First-principles data

According to DFT-LDA, BaSrNH (P63mc) (remark: doubtful: it includes the strain energy of another functional's geometry) has a formation energy from the elements of -0.81 eV per atom. According to revTPSS, ordered Ga2.5Al0.5N2P (R3) has a calculated min. direct gap of 0.426 eV. At the HSE12s level, ordered Ta1.5Nb0.5WAg (Pmm2) shows a mean atomic volume of 17.3 A^3/atom. At the v2-sregTM level, Ag5Li3 (P4/mmm) (under biaxial strain of +1% in the (110) plane, other dimensions fixed) shows a N(E) within ~0.2 eV of EF of 0.348 states/eV per atom. According to PET-MAD-S 1.6 (machine-learned potential), Pd4CuIn5 (P3m1) (biaxially strained by -2% in the (0001) plane) has a mean atomic volume of 18.2 A^3/atom. According to r2SCAN meta-GGA, Co3Pd (P6_3/mmc) (nonmagnetic calculation) has a N(E) within ~0.2 eV of EF of 3.104 states/eV per atom and a ΔE vs. the FM-initialized calculation of 757.0 meV per Co atom. According to revTPSS, ordered Cd0.25Mg0.5Zn0.25S (P3m1) (ordered, space group P3m1, 40% unlike pairs) has a calculated electronic band gap of 2.11 eV. At the PBEsol+DMFT level, FePtCuNi2 (Cm) (ordered, space group R3m, 40% unlike pairs) shows a largest long-lived d-shell local moment in the paramagnetic state of 2.361 Bohr magnetons and a maximum equal-time d-shell moment of 2.662 Bohr magnetons.